r²SCAN gives Al₀.₆₄Si₀.₂₄Ca₀.₁₂O₁.₁₉₃N₀.₂₄₄ glass (remark: a learned potential made the glass) a static relative permittivity of 8.31. r²SCAN gives In₂₀Ge₁₃Sb₈Se₅₉ glass (at.%) (remark: a learned potential made the glass) a static relative permittivity of 19.7. r²SCAN predicts that (SnO₂)₀.₆₁₈(Al₂O₃)₀.₁₄₅(SiO₂)₀.₁₇(Ga₂O₃)₀.₀₆₇ glass (remark: a learned potential made the glass) has a static relative permittivity of 11.8. r²SCAN predicts that Ge₃₃Te₆₇ glass (at.%) (remark: a learned potential made the glass) has a static relative permittivity of 27.5. r²SCAN predicts that Si₀.₅₇Mg₀.₄₃O₀.₇₃₇N₀.₅₅₆ glass (remark: a learned potential made the glass) has a static relative permittivity of 8.48. r²SCAN predicts that (Al₂O₃)₀.₅₆₁(GeO₂)₀.₂₂₈(SiO₂)₀.₁₄₆(B₂O₃)₀.₀₆₅ glass (remark: a learned potential made the glass) has a static relative permittivity of 8.27. r²SCAN predicts that La₀.₆₄Si₀.₂Hf₀.₁₆O₀.₆₇₂N₀.₆₇₂ glass (remark: a learned potential made the glass) has a static relative permittivity of 24.7. r²SCAN predicts that amorphous Sn44In29Ga14Zn13 oxide (remark: a learned potential made the glass) has a static relative permittivity of 14.9. r²SCAN gives amorphous Ge44Si14Te24Se18 (remark: a learned potential made the glass) a static relative permittivity of 19.7. r²SCAN gives Si₃₃H₃₀N₂₉C₈ glass (density 2.342 g/cm³) (remark: a learned potential made the glass) a static relative permittivity of 6.52. r²SCAN gives SnO₂–In₂O₃–Ga₂O₃ glass (71 mol% SnO₂, 20 mol% In₂O₃, 9 mol% Ga₂O₃) (remark: a learned potential made the glass) a static relative permittivity of 14.0. r²SCAN predicts that (Ga₂O₃)₀.₃₃₃(ZnO)₀.₆₆₇ glass (remark: a learned potential made the glass) has a static relative permittivity of 12.0. r²SCAN predicts that Ge₂₉Sb₁₈Se₅₃ glass (at.%) (remark: a learned potential made the glass) has a static relative permittivity of 19.2. r²SCAN predicts that (SiO₂)₀.₈(La₂O₃)₀.₁₄₃(ZrO₂)₀.₀₅₇ glass (remark: a learned potential made the glass) has a static relative permittivity of 9.31. r²SCAN predicts that Si₅₀Se₃₀Ge₂₀ glass (remark: a learned potential made the glass) has a static relative permittivity of 13.1. r²SCAN predicts that amorphous Ti81Hf19 oxide (remark: a learned potential made the glass) has a static relative permittivity of 28.6.